{"formula": "gas-phase reaction cyclo[C(CH3)CH2CH2CH2CH2CH] → cyclo[C(CH3)CH2CH2CH2CHCH] + H", "xc": "r²SCAN+rVV10//PBE0-D3(BJ)", "remark": "not checked against measurements", "enthalpy change for the reaction at 298 K [kJ/mol]": 319.5}
{"formula": "gas-phase reaction SiI3OCH(CH2N(CH3)2)(CH3) → SiI3OC(CH2)(CH3) + HN(CH3)2", "xc": "PBE0-D3(BJ)", "remark": "not checked against measurements", "enthalpy change for the reaction at 298 K [kJ/mol]": 83.1, "molar reaction entropy at 298 K, 1 bar [J/(mol K)]": 198}